Relaxed structures from a DFT study of Ru(C6H6)(chd) adsorbed on Ru(10-15) precovered with 5.9 NH per nm²

They can include metastable forms and reference structures, such as a clean host or a free molecule. Learned potentials proposed many of the starting structures, and made any amorphous part.

A slab (C12H24N10Ru101), relaxed in rev-vdW-DF2 with the first 50 atoms held:
147
Lattice="14.2115 0 0 -6.4626 11.9131 0 0 0 27.5" pbc="T T F"
Ru 7.378 0.919 6
Ru 6.086 3.301 6
Ru 4.793 5.684 6
Ru 3.501 8.067 6
Ru 2.208 10.449 6
Ru 0.273 0.148 6.134
Ru -1.02 2.53 6.134
Ru -2.312 4.913 6.134
Ru -3.605 7.296 6.134
Ru -4.897 9.678 6.134
Ru 4.793 1.058 6.803
Ru 3.501 3.441 6.803
Ru 2.208 5.824 6.803
Ru 0.916 8.206 6.803
Ru -0.377 10.589 6.803
Ru 11.899 0.287 6.937
Ru 10.607 2.67 6.937
Ru 9.314 5.053 6.937
Ru 8.022 7.435 6.937
Ru 6.729 9.818 6.937
Ru 2.208 1.198 7.607
Ru 0.916 3.581 7.607
Ru -0.377 5.963 7.607
Ru -1.669 8.346 7.607
Ru -2.962 10.729 7.607
Ru 9.314 0.427 7.741
Ru 8.022 2.81 7.741
Ru 6.729 5.192 7.741
Ru 5.437 7.575 7.741
Ru 4.144 9.957 7.741
Ru -0.377 1.338 8.41
Ru -1.669 3.72 8.41
Ru -2.962 6.103 8.41
Ru -4.254 8.485 8.41
Ru -5.547 10.868 8.41
Ru 6.729 0.567 8.544
Ru 5.437 2.949 8.544
Ru 4.144 5.332 8.544
Ru 2.852 7.714 8.544
Ru 1.559 10.097 8.544
Ru 11.25 1.477 9.214
Ru 9.957 3.86 9.214
Ru 8.665 6.242 9.214
Ru 7.372 8.625 9.214
Ru 6.08 11.008 9.214
Ru 4.144 0.706 9.348
Ru 2.852 3.089 9.348
Ru 1.559 5.471 9.348
Ru 0.267 7.854 9.348
Ru -1.026 10.237 9.348
Ru 8.651 1.628 10.004
Ru 7.376 3.987 9.998
Ru 6.108 6.396 10.037
Ru 4.789 8.764 10.002
Ru 3.515 11.147 10.042
Ru 1.568 0.838 10.128
Ru 0.275 3.232 10.137
Ru -1.037 5.605 10.15
Ru -2.314 7.993 10.147
Ru -3.607 10.393 10.144
Ru 6.083 1.77 10.776
Ru 4.785 4.123 10.779
Ru 3.486 6.527 10.799
Ru 2.19 8.895 10.792
Ru 0.906 11.287 10.776
Ru 13.196 0.965 10.948
Ru 11.899 3.378 10.924
Ru 10.6 5.741 10.925
Ru 9.301 8.139 10.924
Ru 8.035 10.529 10.939
Ru 3.469 1.889 11.635
Ru 2.178 4.234 11.584
Ru 0.9 6.625 11.569
Ru -0.422 9.05 11.625
Ru -1.702 11.416 11.652
Ru 10.621 1.082 11.807
Ru 8 5.936 11.821
Ru 6.735 8.232 11.803
Ru 5.423 10.684 11.819
Ru 9.342 3.531 11.861
Ru 0.935 2.033 12.319
Ru -0.26 4.439 12.372
Ru -3.009 9.249 12.37
Ru -4.21 11.567 12.39
Ru 5.356 5.963 12.463
Ru -1.573 6.888 12.472
Ru 2.713 10.751 12.487
Ru 7.892 1.175 12.563
Ru 6.565 3.601 12.566
Ru 3.97 8.33 12.606
Ru 12.593 2.226 13.149
Ru 10.016 6.98 13.149
N 5.628 9.2 13.149
Ru 5.466 1.452 13.248
N 9.538 2.034 13.195
N 8.194 4.504 13.211
Ru 11.423 4.652 13.217
Ru 8.727 9.345 13.185
N 11.839 0.302 13.345
Ru 4.157 3.789 13.306
Ru 1.535 8.527 13.325
Ru 0.282 10.967 13.271
Ru 7.434 11.792 13.272
Ru 2.852 6.187 13.35
N 8.001 7.381 13.377
N -0.459 8.216 13.529
N -1.137 3.886 14.108
H 5.929 9.356 14.112
H 11.315 0.058 14.2
H 9.846 2.176 14.165
H 8.498 4.7 14.174
N -2.601 6.414 14.159
H 7.496 7.073 14.223
H -1.047 8.736 14.202
N 3.092 7.91 14.401
Ru -2.348 11.414 14.374
N 3.517 4.919 14.705
C 1.206 0.389 14.911
H 1.614 1.408 14.924
H -0.685 4.1 15.005
H -2.187 6.645 15.072
H 6.219 1.515 15.165
C -4.84 9.841 15.195
H 3.441 8.083 15.35
C 7.953 9.672 15.272
C 7.089 10.828 15.344
H 0.596 10.933 15.264
C -4.285 11.218 15.29
C 14.065 0.243 15.365
C 5.536 0.683 15.502
C -0.48 11.219 15.486
H 3.984 5.178 15.585
H 7.538 8.711 15.601
H -4.215 9.045 15.61
H 6.041 10.68 15.63
H 13.462 1.085 15.714
H 3.827 1.884 16.018
H -1.199 9.236 15.959
C -1.431 10.302 16.073
C 4.289 0.901 16.154
H -4.074 11.388 16.356
C -2.063 10.637 17.409
C 4.088 0.228 17.5
H -2.979 10.038 17.539
H 3.07 0.407 17.88
H 4.763 0.722 18.223
H -1.383 10.323 18.223

A slab (C12H24N10Ru101), relaxed in rev-vdW-DF2 with the first 50 atoms held:
147
Lattice="14.2115 0 0 -6.4626 11.9131 0 0 0 27.5" pbc="T T F"
Ru 7.378 0.919 6
Ru 6.086 3.301 6
Ru 4.793 5.684 6
Ru 3.501 8.067 6
Ru 2.208 10.449 6
Ru 0.273 0.148 6.134
Ru -1.02 2.53 6.134
Ru -2.312 4.913 6.134
Ru -3.605 7.296 6.134
Ru -4.897 9.678 6.134
Ru 4.793 1.058 6.803
Ru 3.501 3.441 6.803
Ru 2.208 5.824 6.803
Ru 0.916 8.206 6.803
Ru -0.377 10.589 6.803
Ru 11.899 0.287 6.937
Ru 10.607 2.67 6.937
Ru 9.314 5.053 6.937
Ru 8.022 7.435 6.937
Ru 6.729 9.818 6.937
Ru 2.208 1.198 7.607
Ru 0.916 3.581 7.607
Ru -0.377 5.963 7.607
Ru -1.669 8.346 7.607
Ru -2.962 10.729 7.607
Ru 9.314 0.427 7.741
Ru 8.022 2.81 7.741
Ru 6.729 5.192 7.741
Ru 5.437 7.575 7.741
Ru 4.144 9.957 7.741
Ru -0.377 1.338 8.41
Ru -1.669 3.72 8.41
Ru -2.962 6.103 8.41
Ru -4.254 8.485 8.41
Ru -5.547 10.868 8.41
Ru 6.729 0.567 8.544
Ru 5.437 2.949 8.544
Ru 4.144 5.332 8.544
Ru 2.852 7.714 8.544
Ru 1.559 10.097 8.544
Ru 11.25 1.477 9.214
Ru 9.957 3.86 9.214
Ru 8.665 6.242 9.214
Ru 7.372 8.625 9.214
Ru 6.08 11.008 9.214
Ru 4.144 0.706 9.348
Ru 2.852 3.089 9.348
Ru 1.559 5.471 9.348
Ru 0.267 7.854 9.348
Ru -1.026 10.237 9.348
Ru 8.674 1.621 10.028
Ru 7.375 4.003 10.005
Ru 6.093 6.366 10.027
Ru 4.8 8.781 10.016
Ru 3.484 11.133 10.005
Ru 1.556 0.838 10.133
Ru 0.285 3.229 10.12
Ru -1.026 5.624 10.12
Ru -2.309 7.982 10.126
Ru -3.61 10.389 10.124
Ru 6.082 1.751 10.77
Ru 4.794 4.139 10.791
Ru 3.473 6.522 10.797
Ru 2.203 8.919 10.786
Ru 0.916 11.266 10.8
Ru 13.197 0.994 10.932
Ru 11.887 3.363 10.93
Ru 10.602 5.762 10.935
Ru 9.277 8.114 10.928
Ru 7.989 10.499 10.936
Ru 3.445 1.851 11.588
Ru 2.155 4.281 11.612
Ru 0.869 6.612 11.631
Ru -0.445 9.043 11.581
Ru -1.725 11.372 11.603
Ru 10.61 1.175 11.841
Ru 7.99 5.912 11.826
Ru 6.678 8.238 11.751
Ru 5.483 10.625 11.777
Ru 9.349 3.496 11.856
Ru -1.616 6.859 12.344
Ru -2.983 9.178 12.302
Ru 0.992 2.086 12.362
Ru -0.324 4.445 12.375
Ru -4.167 11.575 12.38
Ru 7.913 1.16 12.486
Ru 5.286 6.015 12.548
Ru 4.069 8.392 12.495
Ru 6.61 3.531 12.642
Ru 2.727 10.685 12.646
Ru 5.371 1.403 13.203
N 8.228 4.471 13.205
Ru 9.954 7.025 13.194
Ru 8.666 9.309 13.173
N 4.393 11.58 13.155
Ru 7.49 11.733 13.202
Ru 12.608 2.271 13.285
Ru 4.18 3.794 13.32
Ru 11.37 4.586 13.266
Ru 2.891 6.298 13.349
Ru 1.489 8.482 13.25
N 10.489 2.606 13.368
N 7.948 7.426 13.394
Ru 0.263 10.927 13.366
N 0.066 1.564 14.079
N -2.601 6.426 14.052
N -5.06 10.987 14.085
H 4.694 11.775 14.115
H 10.012 2.348 14.243
N -1.145 4.025 14.182
H 8.55 4.658 14.165
H 7.443 7.14 14.241
N 5.71 2.966 14.391
N 4.386 5.494 14.361
H -1.996 9.506 14.73
H 6.035 9.839 14.671
H -0.443 7.592 14.792
C 0.003 8.585 14.896
C -0.932 9.707 14.904
H 0.468 1.811 14.991
H -2.206 6.619 14.98
Ru 3.319 8.936 15.002
H -4.66 11.171 15.012
H -0.779 4.21 15.124
H 5.665 7.388 15.247
H 4.705 5.579 15.333
H 6.015 3.169 15.35
C -0.52 10.974 15.384
C 5.355 9.541 15.477
C 0.91 11.134 15.496
H -1.239 11.765 15.615
H 7.748 0.213 15.765
C 5.153 8.171 15.81
C 1.175 8.674 15.769
H 4.482 11.483 15.886
C 1.664 9.978 16.064
C 4.506 10.43 16.195
H 1.34 7.845 16.462
C 4.105 7.912 16.759
H 3.786 6.868 16.872
H 2.049 10.161 17.068
C 4.349 10.223 17.693
C 3.979 8.761 18.006
H 3.601 10.92 18.103
H 5.304 10.495 18.179
H 2.947 8.693 18.39
H 4.622 8.355 18.808

A slab (C12H24N10Ru101), relaxed in rev-vdW-DF2 with the first 50 atoms held:
147
Lattice="14.2115 0 0 -6.4626 11.9131 0 0 0 27.5" pbc="T T F"
Ru 7.378 0.919 6
Ru 6.086 3.301 6
Ru 4.793 5.684 6
Ru 3.501 8.067 6
Ru 2.208 10.449 6
Ru 0.273 0.148 6.134
Ru -1.02 2.53 6.134
Ru -2.312 4.913 6.134
Ru -3.605 7.296 6.134
Ru -4.897 9.678 6.134
Ru 4.793 1.058 6.803
Ru 3.501 3.441 6.803
Ru 2.208 5.824 6.803
Ru 0.916 8.206 6.803
Ru -0.377 10.589 6.803
Ru 11.899 0.287 6.937
Ru 10.607 2.67 6.937
Ru 9.314 5.053 6.937
Ru 8.022 7.435 6.937
Ru 6.729 9.818 6.937
Ru 2.208 1.198 7.607
Ru 0.916 3.581 7.607
Ru -0.377 5.963 7.607
Ru -1.669 8.346 7.607
Ru -2.962 10.729 7.607
Ru 9.314 0.427 7.741
Ru 8.022 2.81 7.741
Ru 6.729 5.192 7.741
Ru 5.437 7.575 7.741
Ru 4.144 9.957 7.741
Ru -0.377 1.338 8.41
Ru -1.669 3.72 8.41
Ru -2.962 6.103 8.41
Ru -4.254 8.485 8.41
Ru -5.547 10.868 8.41
Ru 6.729 0.567 8.544
Ru 5.437 2.949 8.544
Ru 4.144 5.332 8.544
Ru 2.852 7.714 8.544
Ru 1.559 10.097 8.544
Ru 11.25 1.477 9.214
Ru 9.957 3.86 9.214
Ru 8.665 6.242 9.214
Ru 7.372 8.625 9.214
Ru 6.08 11.008 9.214
Ru 4.144 0.706 9.348
Ru 2.852 3.089 9.348
Ru 1.559 5.471 9.348
Ru 0.267 7.854 9.348
Ru -1.026 10.237 9.348
Ru 8.663 1.647 10.018
Ru 7.366 3.995 9.996
Ru 6.107 6.393 10.04
Ru 4.784 8.762 10.001
Ru 3.524 11.147 10.019
Ru 1.565 0.835 10.125
Ru 0.28 3.23 10.134
Ru -1.03 5.619 10.138
Ru -2.314 7.995 10.155
Ru -3.607 10.393 10.162
Ru 6.072 1.78 10.786
Ru 4.785 4.119 10.801
Ru 3.49 6.524 10.81
Ru 2.199 8.896 10.765
Ru 0.897 11.287 10.752
Ru 13.211 0.971 10.945
Ru 11.891 3.388 10.902
Ru 10.621 5.766 10.933
Ru 9.303 8.135 10.945
Ru 8.036 10.528 10.942
Ru 3.473 1.884 11.64
Ru 2.168 4.24 11.587
Ru 0.88 6.613 11.593
Ru -0.435 9.032 11.611
Ru -1.692 11.397 11.646
Ru 10.596 1.129 11.805
Ru 9.34 3.519 11.846
Ru 8.005 5.938 11.819
Ru 6.727 8.233 11.806
Ru 5.414 10.691 11.816
Ru 0.955 2.029 12.312
Ru -0.28 4.423 12.37
Ru -1.571 6.881 12.388
Ru -2.973 9.223 12.393
Ru -4.211 11.567 12.396
Ru 7.938 1.187 12.492
Ru 5.356 5.965 12.471
Ru 2.736 10.801 12.479
Ru 6.564 3.566 12.588
Ru 3.947 8.343 12.627
Ru 12.537 2.226 13.141
N 5.621 9.205 13.144
N 8.187 4.479 13.193
Ru 10.019 6.986 13.186
Ru 1.516 8.462 13.218
Ru 8.725 9.35 13.192
N 11.851 0.253 13.32
Ru 5.425 1.442 13.256
Ru 4.176 3.768 13.322
Ru 11.412 4.575 13.274
Ru 0.297 10.907 13.25
Ru 7.437 11.803 13.276
N 10.441 2.671 13.351
Ru 2.829 6.208 13.355
N 8.005 7.383 13.383
N 1.957 11.846 14.022
N -1.067 3.867 14.137
H 8.524 4.668 14.147
N -2.54 6.397 14.084
H 5.932 9.355 14.104
H 11.311 0.031 14.169
H 9.96 2.385 14.214
H 7.508 7.075 14.234
Ru -2.4 11.374 14.349
N 3.042 7.933 14.413
N 3.475 4.905 14.684
C 1.168 0.425 14.9
H 1.577 1.445 14.911
H 8.682 0.047 15.012
H -0.631 4.053 15.048
H -2.088 6.596 14.984
C -4.875 9.88 15.203
H 0.368 10.315 15.181
H 6.392 1.081 15.261
C 7.92 9.704 15.273
C 7.057 10.86 15.347
C -4.324 11.261 15.289
C 14.03 0.275 15.367
H 3.368 8.112 15.37
C -0.605 10.819 15.438
C 5.639 0.331 15.583
H 3.912 5.142 15.585
H 7.508 8.743 15.603
H -1.683 8.963 15.619
H -4.253 9.085 15.62
H 6.007 10.71 15.627
H 13.42 1.117 15.705
C -1.71 10.02 15.913
H 4.114 1.717 16.213
C 4.432 0.67 16.254
H -4.112 11.454 16.349
C -2.245 10.305 17.302
H -3.228 9.826 17.436
C -2.338 11.825 17.534
H 3.14 0.198 17.936
H -1.579 9.831 18.046
H 4.857 0.237 18.295

A slab (C12H24N10Ru101), relaxed in rev-vdW-DF2 with the first 50 atoms held:
147
Lattice="14.2115 0 0 -6.4626 11.9131 0 0 0 27.5" pbc="T T F"
Ru 7.378 0.919 6
Ru 6.086 3.301 6
Ru 4.793 5.684 6
Ru 3.501 8.067 6
Ru 2.208 10.449 6
Ru 0.273 0.148 6.134
Ru -1.02 2.53 6.134
Ru -2.312 4.913 6.134
Ru -3.605 7.296 6.134
Ru -4.897 9.678 6.134
Ru 4.793 1.058 6.803
Ru 3.501 3.441 6.803
Ru 2.208 5.824 6.803
Ru 0.916 8.206 6.803
Ru -0.377 10.589 6.803
Ru 11.899 0.287 6.937
Ru 10.607 2.67 6.937
Ru 9.314 5.053 6.937
Ru 8.022 7.435 6.937
Ru 6.729 9.818 6.937
Ru 2.208 1.198 7.607
Ru 0.916 3.581 7.607
Ru -0.377 5.963 7.607
Ru -1.669 8.346 7.607
Ru -2.962 10.729 7.607
Ru 9.314 0.427 7.741
Ru 8.022 2.81 7.741
Ru 6.729 5.192 7.741
Ru 5.437 7.575 7.741
Ru 4.144 9.957 7.741
Ru -0.377 1.338 8.41
Ru -1.669 3.72 8.41
Ru -2.962 6.103 8.41
Ru -4.254 8.485 8.41
Ru -5.547 10.868 8.41
Ru 6.729 0.567 8.544
Ru 5.437 2.949 8.544
Ru 4.144 5.332 8.544
Ru 2.852 7.714 8.544
Ru 1.559 10.097 8.544
Ru 11.25 1.477 9.214
Ru 9.957 3.86 9.214
Ru 8.665 6.242 9.214
Ru 7.372 8.625 9.214
Ru 6.08 11.008 9.214
Ru 4.144 0.706 9.348
Ru 2.852 3.089 9.348
Ru 1.559 5.471 9.348
Ru 0.267 7.854 9.348
Ru -1.026 10.237 9.348
Ru 8.676 1.619 10.025
Ru 7.386 4.004 10.015
Ru 6.071 6.38 9.992
Ru 4.8 8.783 10.016
Ru 3.485 11.147 9.983
Ru 1.565 0.842 10.121
Ru 0.277 3.235 10.113
Ru -1.032 5.61 10.119
Ru -2.321 7.994 10.126
Ru -3.616 10.365 10.127
Ru 6.057 1.748 10.812
Ru 4.789 4.153 10.794
Ru 3.493 6.511 10.792
Ru 2.209 8.92 10.795
Ru 0.925 11.296 10.796
Ru 13.195 0.986 10.9
Ru 11.873 3.349 10.931
Ru 9.304 8.116 10.926
Ru 7.994 10.496 10.937
Ru 10.583 5.761 10.965
Ru 3.456 1.889 11.585
Ru 0.871 6.611 11.591
Ru -0.423 9.04 11.639
Ru -1.734 11.405 11.597
Ru 10.607 1.125 11.749
Ru 9.298 3.489 11.747
Ru 2.171 4.256 11.65
Ru 6.687 8.273 11.719
Ru 7.973 5.897 11.76
Ru 5.436 10.651 11.765
Ru -0.336 4.443 12.347
Ru -1.573 6.855 12.345
Ru 0.944 2.043 12.38
Ru -2.94 9.183 12.39
Ru -4.177 11.61 12.354
Ru 7.966 1.295 12.491
Ru 6.716 3.663 12.506
Ru 5.382 6.015 12.495
Ru 4.149 8.385 12.463
Ru 2.751 10.741 12.567
Ru 12.615 2.149 13.247
Ru 8.662 9.285 13.191
Ru 7.375 11.741 13.235
N 11.706 0.18 13.289
Ru 4.09 3.859 13.286
Ru 11.287 4.564 13.267
Ru 2.888 6.122 13.289
Ru 9.899 6.874 13.329
Ru 1.554 8.616 13.312
Ru 5.382 1.349 13.356
Ru 0.33 10.932 13.352
N -2.481 6.371 14.01
N -5.161 11.048 14.006
C 8.393 3.054 14.138
N -1.21 3.909 14.059
N -3.887 8.668 14.105
N 0.097 1.554 14.154
Ru 7.169 7.192 14.17
H 4.773 11.838 14.166
H 8.093 1.994 14.403
C 9.811 3.282 14.45
N 1.937 10.274 14.386
H 4.646 8.749 14.55
N 4.437 2.569 14.615
C 7.43 4.042 14.578
N 2.038 7.219 14.593
N 5.906 0.061 14.704
H 10.352 2.359 14.679
H -4.777 11.261 14.935
H -0.811 4.048 14.997
H -2.154 6.52 14.972
H -3.542 8.901 15.046
H 0.427 1.73 15.111
H 6.524 3.655 15.055
C 10.242 4.469 15.114
C 7.89 5.339 15.111
C 9.343 5.647 15.147
C 5.466 8.232 15.09
H 6.849 9.942 15.071
H 4.585 6.263 15.223
H 3.789 2.237 15.342
C 6.67 8.92 15.421
H 2.239 10.424 15.356
C 5.4 6.899 15.588
H 2.277 7.347 15.586
H 6.197 0.228 15.676
H 10.978 4.358 15.922
H 9.586 6.335 15.967
H 7.442 5.462 16.097
C 7.609 8.158 16.177
H 8.614 8.584 16.271
C 5.803 6.647 17.027
H 5.854 5.563 17.222
C 7.133 7.346 17.361
H 7.907 6.617 17.656
H 4.99 7.022 17.677
H 7.016 8.018 18.231

A slab (C12H24N10Ru101), relaxed in rev-vdW-DF2 with the first 50 atoms held:
147
Lattice="14.2115 0 0 -6.4626 11.9131 0 0 0 27.5" pbc="T T F"
Ru 7.378 0.919 6
Ru 6.086 3.301 6
Ru 4.793 5.684 6
Ru 3.501 8.067 6
Ru 2.208 10.449 6
Ru 0.273 0.148 6.134
Ru -1.02 2.53 6.134
Ru -2.312 4.913 6.134
Ru -3.605 7.296 6.134
Ru -4.897 9.678 6.134
Ru 4.793 1.058 6.803
Ru 3.501 3.441 6.803
Ru 2.208 5.824 6.803
Ru 0.916 8.206 6.803
Ru -0.377 10.589 6.803
Ru 11.899 0.287 6.937
Ru 10.607 2.67 6.937
Ru 9.314 5.053 6.937
Ru 8.022 7.435 6.937
Ru 6.729 9.818 6.937
Ru 2.208 1.198 7.607
Ru 0.916 3.581 7.607
Ru -0.377 5.963 7.607
Ru -1.669 8.346 7.607
Ru -2.962 10.729 7.607
Ru 9.314 0.427 7.741
Ru 8.022 2.81 7.741
Ru 6.729 5.192 7.741
Ru 5.437 7.575 7.741
Ru 4.144 9.957 7.741
Ru -0.377 1.338 8.41
Ru -1.669 3.72 8.41
Ru -2.962 6.103 8.41
Ru -4.254 8.485 8.41
Ru -5.547 10.868 8.41
Ru 6.729 0.567 8.544
Ru 5.437 2.949 8.544
Ru 4.144 5.332 8.544
Ru 2.852 7.714 8.544
Ru 1.559 10.097 8.544
Ru 11.25 1.477 9.214
Ru 9.957 3.86 9.214
Ru 8.665 6.242 9.214
Ru 7.372 8.625 9.214
Ru 6.08 11.008 9.214
Ru 4.144 0.706 9.348
Ru 2.852 3.089 9.348
Ru 1.559 5.471 9.348
Ru 0.267 7.854 9.348
Ru -1.026 10.237 9.348
Ru 8.68 1.637 10.02
Ru 7.378 3.992 9.995
Ru 6.098 6.388 10.033
Ru 4.786 8.77 10.011
Ru 3.512 11.132 10.018
Ru 1.573 0.831 10.142
Ru 0.264 3.238 10.12
Ru -1.027 5.611 10.132
Ru -2.301 7.985 10.12
Ru -3.627 10.39 10.133
Ru 6.081 1.762 10.793
Ru 4.791 4.13 10.79
Ru 3.485 6.526 10.776
Ru 2.212 8.908 10.794
Ru 0.896 11.289 10.769
Ru 13.166 0.969 10.936
Ru 11.864 3.356 10.94
Ru 10.609 5.764 10.925
Ru 9.281 8.118 10.943
Ru 8.026 10.526 10.938
Ru 3.462 1.888 11.604
Ru 2.14 4.228 11.605
Ru 0.864 6.628 11.596
Ru -0.432 9.037 11.611
Ru -1.745 11.386 11.597
Ru 10.561 1.09 11.751
Ru 9.355 3.472 11.799
Ru 8 5.909 11.83
Ru 6.752 8.23 11.822
Ru 5.41 10.681 11.83
Ru 0.904 2.044 12.312
Ru -2.958 9.183 12.309
Ru -0.293 4.43 12.376
Ru -1.6 6.87 12.368
Ru -4.157 11.628 12.378
Ru 7.975 1.208 12.463
Ru 5.316 5.967 12.48
Ru 4.015 8.299 12.646
Ru 2.688 10.808 12.554
Ru 6.596 3.569 12.659
Ru 12.545 2.169 13.181
N 8.292 4.428 13.197
Ru 11.381 4.615 13.206
Ru 2.807 6.15 13.226
Ru 9.986 7.018 13.198
N 5.663 9.213 13.177
Ru 8.766 9.323 13.214
Ru 0.242 10.947 13.224
Ru 7.398 11.793 13.21
Ru 5.452 1.385 13.255
Ru 4.15 3.811 13.274
Ru 1.589 8.602 13.34
N 11.856 0.28 13.394
N 7.994 7.43 13.428
N -1.182 3.853 14.087
N -2.565 6.425 14.082
H 5.998 9.377 14.136
N -5.144 11.112 14.051
H 11.351 0.018 14.249
H 8.59 4.623 14.161
H 7.472 7.145 14.267
N 5.641 3.037 14.392
N 3.104 7.736 14.393
N 1.775 10.372 14.353
H -0.747 4.028 15
H -2.157 6.681 14.988
H -4.729 11.338 14.961
H 4.197 10.146 15.07
H 2.102 10.51 15.318
H 5.925 3.18 15.367
H 3.399 7.965 15.35
C 4.698 10.221 16.04
H 5.468 8.199 16.084
H 1.176 8.434 16.46
H 10.338 0.281 16.616
C 5.466 9.155 16.628
H 7.564 9.662 16.644
C 4.512 11.35 16.899
H 2.837 6.752 17.286
C 1.687 8.596 17.413
C 6.752 9.465 17.373
Ru 3.688 9.601 17.811
H 0.784 10.55 17.764
C 2.629 7.644 17.881
H 7.062 8.577 17.946
C 1.471 9.792 18.145
H 7.256 11.482 18.065
C 5.122 11.193 18.189
C 6.543 10.67 18.305
H 11.301 0.017 18.949
C 3.304 7.839 19.127
C 2.169 10.007 19.365
H 6.739 10.389 19.352
H 4.027 7.103 19.479
C 3.064 9.015 19.869
H 2.035 10.941 19.91
H 3.609 9.196 20.796

A slab (C12H24N10Ru101), relaxed in rev-vdW-DF2 with the first 50 atoms held:
147
Lattice="14.2115 0 0 -6.4626 11.9131 0 0 0 27.5" pbc="T T F"
Ru 7.378 0.919 6
Ru 6.086 3.302 6
Ru 4.793 5.684 6
Ru 3.501 8.067 6
Ru 2.208 10.449 6
Ru 0.273 0.148 6.134
Ru -1.02 2.53 6.134
Ru -2.312 4.913 6.134
Ru -3.605 7.296 6.134
Ru -4.897 9.678 6.134
Ru 4.793 1.058 6.804
Ru 3.501 3.441 6.804
Ru 2.208 5.824 6.804
Ru 0.916 8.206 6.804
Ru -0.377 10.589 6.804
Ru 11.899 0.288 6.937
Ru 10.607 2.67 6.937
Ru 9.314 5.053 6.937
Ru 8.022 7.435 6.937
Ru 6.729 9.818 6.937
Ru 2.208 1.198 7.607
Ru 0.916 3.581 7.607
Ru -0.377 5.963 7.607
Ru -1.669 8.346 7.607
Ru -2.962 10.728 7.607
Ru 9.314 0.427 7.741
Ru 8.022 2.81 7.741
Ru 6.729 5.192 7.741
Ru 5.437 7.575 7.741
Ru 4.144 9.958 7.741
Ru -0.377 1.338 8.41
Ru -1.669 3.72 8.41
Ru -2.962 6.103 8.41
Ru -4.254 8.485 8.41
Ru -5.547 10.868 8.41
Ru 6.729 0.567 8.544
Ru 5.437 2.949 8.544
Ru 4.144 5.332 8.544
Ru 2.852 7.714 8.544
Ru 1.559 10.097 8.544
Ru 11.25 1.477 9.214
Ru 9.957 3.86 9.214
Ru 8.665 6.242 9.214
Ru 7.372 8.625 9.214
Ru 6.08 11.008 9.214
Ru 4.144 0.706 9.348
Ru 2.852 3.089 9.348
Ru 1.559 5.471 9.348
Ru 0.267 7.854 9.348
Ru -1.026 10.237 9.348
Ru 8.681 1.637 10.02
Ru 7.378 3.992 9.995
Ru 6.099 6.388 10.033
Ru 4.786 8.77 10.01
Ru 3.511 11.132 10.017
Ru 1.573 0.831 10.142
Ru 0.263 3.238 10.12
Ru -1.027 5.611 10.132
Ru -2.3 7.985 10.12
Ru -3.626 10.391 10.133
Ru 6.081 1.762 10.793
Ru 4.791 4.13 10.79
Ru 3.485 6.525 10.775
Ru 2.212 8.907 10.793
Ru 0.896 11.289 10.77
Ru 13.166 0.969 10.936
Ru 11.864 3.356 10.94
Ru 10.609 5.764 10.925
Ru 9.281 8.119 10.942
Ru 8.026 10.526 10.938
Ru 3.462 1.888 11.605
Ru 2.14 4.227 11.605
Ru 0.865 6.627 11.596
Ru -0.432 9.036 11.612
Ru -1.742 11.385 11.598
Ru 10.561 1.09 11.751
Ru 9.355 3.473 11.799
Ru 8 5.909 11.831
Ru 6.752 8.23 11.819
Ru 5.409 10.683 11.827
Ru 0.903 2.043 12.312
Ru -2.958 9.182 12.309
Ru -0.293 4.428 12.376
Ru -1.6 6.87 12.367
Ru -4.156 11.628 12.378
Ru 7.975 1.208 12.463
Ru 5.316 5.968 12.48
Ru 4.014 8.3 12.642
Ru 2.69 10.808 12.552
Ru 6.595 3.569 12.658
Ru 12.544 2.165 13.183
N 8.292 4.429 13.198
Ru 11.381 4.616 13.206
Ru 2.808 6.148 13.225
Ru 9.987 7.017 13.197
N 5.661 9.217 13.168
Ru 8.766 9.322 13.214
Ru 0.247 10.946 13.225
Ru 7.397 11.793 13.21
Ru 5.451 1.385 13.255
Ru 4.149 3.812 13.275
Ru 1.588 8.605 13.34
N 11.855 0.273 13.402
N 7.995 7.429 13.427
N -5.144 11.111 14.049
N -1.184 3.851 14.087
N -2.564 6.425 14.082
H 5.995 9.379 14.128
H 11.339 0.006 14.249
H 8.589 4.624 14.162
H 7.476 7.147 14.27
N 5.641 3.037 14.393
N 3.101 7.735 14.387
N 1.788 10.371 14.356
H -0.749 4.026 14.999
H -2.156 6.682 14.988
H -4.731 11.337 14.961
H 3.398 7.96 15.346
H 4.299 10.081 15.273
H 2.111 10.523 15.319
H 5.927 3.18 15.366
H 5.52 7.896 15.734
C 4.91 9.93 16.169
H 7.782 9.103 16.281
C 5.658 8.727 16.441
H 1.383 8.195 16.65
H 3.03 6.34 16.987
C 7.043 8.813 17.057
C 4.913 10.869 17.247
H 4.315 11.784 17.217
H 7.344 7.813 17.409
C 1.994 8.169 17.556
C 2.925 7.116 17.75
Ru 4.074 9.014 17.904
H 7.777 10.628 18.044
C 7.04 9.821 18.219
H 1.241 10.062 18.335
C 5.657 10.426 18.391
C 1.92 9.224 18.502
C 3.732 7.063 18.93
H 4.444 6.25 19.071
H 7.339 9.33 19.159
H 5.521 11.009 19.31
C 2.742 9.192 19.662
C 3.63 8.097 19.886
H 2.713 10.018 20.373
H 4.274 8.093 20.765
